First-principles data

With r2SCAN, we obtain for F on O's site in amorphous InGaZnO4 of low density (5.24 g/cm³) (at an O site originally bonded to Ga at 1.86 Å, Ga at 1.90 Å, Zn at 2.03 Å, Zn at 2.27 Å) (remark: a learned potential made the glass; not checked against measurements; one site in one model) a ΔE for filling V_O with ½F2 (q = 0 → +1, E_F = E_CBM, negative if favorable) of -4.57 eV and a ΔE for filling V_O with ½F2 (q = +2 → +1, E_F = E_CBM, negative if favorable) of -3.89 eV.

Calculations on N_O in amorphous In-Ga-Zn-O (In:Ga:Zn = 2:1:2) (O site originally coordinated by two Zn at 1.93 and 1.93 Å and two In at 2.16 and 2.22 Å) with HSE06 (relaxed in HSE06) (remark: a learned potential made the glass; not checked against measurements, and a related check on crystals missed; one site in one model) yield a ΔE for filling V_O with ½N2 (q = 0 → -1, E_F = E_CBM, negative if favorable) of 0.05 eV and a ΔE for filling V_O with ½N2 (q = +2 → -1, E_F = E_CBM, negative if favorable) of -0.24 eV.

Calculations on substitutional Cl on the O site in amorphous Ga-Zn-O (Ga:Zn = 5:1) (O site originally coordinated by three Ga atoms at 1.83, 1.84 and 1.92 Å) with HSE06 (relaxed in HSE06) (remark: a learned potential made the glass; not checked against measurements; one site in one model) yield a ΔE for filling V_O with ½Cl2 (q = 0 → +1, E_F = E_CBM, negative if favorable) of 0.42 eV and a ΔE for filling V_O with ½Cl2 (q = +2 → +1, E_F = E_CBM, negative if favorable) of -2.15 eV.

With HSE06 (relaxed in HSE06), we obtain for substitutional N on the O site in amorphous In-Ga-O (In:Ga = 3:1) (O site originally coordinated by three In atoms at 2.14, 2.19 and 2.28 Å) (remark: a learned potential made the glass; not checked against measurements, and a related check on crystals missed; one site in one model) a ΔE for filling V_O with ½N2 (q = 0 → -1, E_F = E_CBM, negative if favorable) of 0.90 eV and a ΔE for filling V_O with ½N2 (q = +2 → -1, E_F = E_CBM, negative if favorable) of 1.15 eV.

With HISS, we obtain for N_O in amorphous In-Ga-Zn-O (In:Ga:Zn = 10:1:1) (on a fourfold-coordinated O site with In neighbors at 2.11, 2.18, 2.20 and 2.44 Å in the defect-free host) (remark: a learned potential made the glass; not checked against measurements, and a related check on crystals missed; one site in one model) a ΔE for filling V_O with ½N2 (q = 0 → -1, E_F = E_CBM, negative if favorable) of 0.34 eV and a ΔE for filling V_O with ½N2 (q = +2 → -1, E_F = E_CBM, negative if favorable) of 0.40 eV.

With HSE06 (relaxed in HSE06), we obtain for substitutional N on the O site in amorphous Ga-Zn-O (Ga:Zn = 1:2) (oxygen position formerly bound to one gallium (1.87 Å) and three zinc atoms (1.99, 2.20, 2.21 Å)) (remark: a learned potential made the glass; not checked against measurements, and a related check on crystals missed; one site in one model) a ΔE for filling V_O with ½N2 (q = 0 → -1, E_F = E_CBM, negative if favorable) of -0.27 eV and a ΔE for filling V_O with ½N2 (q = +2 → -1, E_F = E_CBM, negative if favorable) of -1.60 eV.

With r2SCAN, we obtain for F on O's site in amorphous In-Zn oxide (In:Zn = 1:5) (at an O site originally bonded to Zn at 2.00 Å, Zn at 2.11 Å, In at 2.15 Å, In at 2.21 Å) (remark: a learned potential made the glass; not checked against measurements; one site in one model) a ΔE for filling V_O with ½F2 (q = 0 → +1, E_F = E_CBM, negative if favorable) of -5.10 eV and a ΔE for filling V_O with ½F2 (q = +2 → +1, E_F = E_CBM, negative if favorable) of -4.23 eV.

With HISS, we obtain for N on O's site in amorphous In-Ga-Zn oxide (In:Ga:Zn = 2:1:1) (at an O site originally bonded to Ga at 1.87 Å, In at 2.05 Å, In at 2.14 Å) (remark: a learned potential made the glass; not checked against measurements, and a related check on crystals missed; one site in one model) a ΔE for filling V_O with ½N2 (q = 0 → -1, E_F = E_CBM, negative if favorable) of 0.15 eV and a ΔE for filling V_O with ½N2 (q = +2 → -1, E_F = E_CBM, negative if favorable) of -1.63 eV.

With DD-PBE0, we obtain for F on O's site in amorphous Ga2O3 (at an O site originally bonded to Ga at 1.79 Å, Ga at 1.86 Å, Ga at 1.98 Å) (remark: a learned potential made the glass; not checked against measurements; one site in one model) a ΔE for filling V_O with ½F2 (q = 0 → +1, E_F = E_CBM, negative if favorable) of -2.79 eV and a ΔE for filling V_O with ½F2 (q = +2 → +1, E_F = E_CBM, negative if favorable) of -6.49 eV.

Calculations on Cl on O's site in amorphous In-Ga-Zn oxide (In:Ga:Zn = 1:4:1) (at an O site originally bonded to Ga at 1.83 Å, Ga at 1.92 Å, Ga at 2.15 Å) with HSE06 (relaxed in HSE06) (remark: a learned potential made the glass; not checked against measurements; one site in one model) yield a ΔE for filling V_O with ½Cl2 (q = 0 → +1, E_F = E_CBM, negative if favorable) of -1.53 eV and a ΔE for filling V_O with ½Cl2 (q = +2 → +1, E_F = E_CBM, negative if favorable) of -1.90 eV.

With HISS, we obtain for F on O's site in amorphous In-Ga-Zn oxide (In:Ga:Zn = 4:2:3) (at an O site originally bonded to Ga at 1.83 Å, Zn at 2.03 Å, In at 2.18 Å) (remark: a learned potential made the glass; not checked against measurements; one site in one model) a ΔE for filling V_O with ½F2 (q = 0 → +1, E_F = E_CBM, negative if favorable) of -5.18 eV and a ΔE for filling V_O with ½F2 (q = +2 → +1, E_F = E_CBM, negative if favorable) of -5.79 eV.

Calculations on N on O's site in amorphous Ga-Zn oxide (Ga:Zn = 2:1) (at an O site originally bonded to Ga at 1.81 Å, Ga at 1.88 Å, Zn at 1.99 Å) with r2SCAN (remark: a learned potential made the glass; not checked against measurements, and a related check on crystals missed; one site in one model) yield a ΔE for filling V_O with ½N2 (q = 0 → -1, E_F = E_CBM, negative if favorable) of -0.11 eV and a ΔE for filling V_O with ½N2 (q = +2 → -1, E_F = E_CBM, negative if favorable) of 0.17 eV.

Calculations on F on O's site in amorphous Ga-Zn oxide (Ga:Zn = 1:5) (at an O site originally bonded to Zn at 1.88 Å, Zn at 1.90 Å, Ga at 1.98 Å) with DD-PBE0 (remark: a learned potential made the glass; not checked against measurements; one site in one model) yield a ΔE for filling V_O with ½F2 (q = 0 → +1, E_F = E_CBM, negative if favorable) of -3.67 eV and a ΔE for filling V_O with ½F2 (q = +2 → +1, E_F = E_CBM, negative if favorable) of -5.23 eV.

With HSE06, we obtain for F_O in amorphous In-Ga-Zn-O (In:Ga:Zn = 3:2:1) (site: O, original bonds: O–Ga 1.85 Å, O–Ga 1.88 Å, O–In 2.20 Å) (remark: a learned potential made the glass; not checked against measurements; one site in one model) a ΔE for filling V_O with ½F2 (q = 0 → +1, E_F = E_CBM, negative if favorable) of -4.74 eV and a ΔE for filling V_O with ½F2 (q = +2 → +1, E_F = E_CBM, negative if favorable) of -3.99 eV.

With r2SCAN, we obtain for substitutional Cl on the O site in amorphous In-Ga-O (In:Ga = 1:5) (O site originally coordinated by three Ga atoms at 1.87, 1.91 and 1.92 Å) (remark: a learned potential made the glass; not checked against measurements; one site in one model) a ΔE for filling V_O with ½Cl2 (q = 0 → +1, E_F = E_CBM, negative if favorable) of -1.92 eV and a ΔE for filling V_O with ½Cl2 (q = +2 → +1, E_F = E_CBM, negative if favorable) of -1.24 eV.

With DD-PBE0, we obtain for substitutional F on the O site in amorphous In-Ga-O (In:Ga = 2:1) (oxygen site, original nearest neighbors: Ga 1.84 Å, In 2.11 Å, In 2.20 Å) (remark: a learned potential made the glass; not checked against measurements; one site in one model) a ΔE for filling V_O with ½F2 (q = 0 → +1, E_F = E_CBM, negative if favorable) of -4.49 eV and a ΔE for filling V_O with ½F2 (q = +2 → +1, E_F = E_CBM, negative if favorable) of -3.70 eV.